First-principles data

MgZr2Au2 in P4/mbm by r²SCAN -> optical absorption per unit volume of a small spherical particle in water between 400 and 700 nm 16 μm²/μm³, optical absorption per unit volume of a small spherical particle in water between 700 and 1350 nm 4.7 μm²/μm³
YCu₂Zn₁₀ in Fmmm by r²SCAN -> optical absorption per unit volume of a small spherical particle in water between 400 and 700 nm 13 μm²/μm³, optical absorption per unit volume of a small spherical particle in water between 700 and 1350 nm 3.9 μm²/μm³
Ta₅Ni₄P₄ in I4/m by r²SCAN -> optical absorption per unit volume of a small spherical particle in water between 400 and 700 nm 12 μm²/μm³, optical absorption per unit volume of a small spherical particle in water between 700 and 1350 nm 4.3 μm²/μm³
Ca₃Ni₆Sn₅ in Immm by r²SCAN -> optical absorption per unit volume of a small spherical particle in water between 400 and 700 nm 21 μm²/μm³, optical absorption per unit volume of a small spherical particle in water between 700 and 1350 nm 7.0 μm²/μm³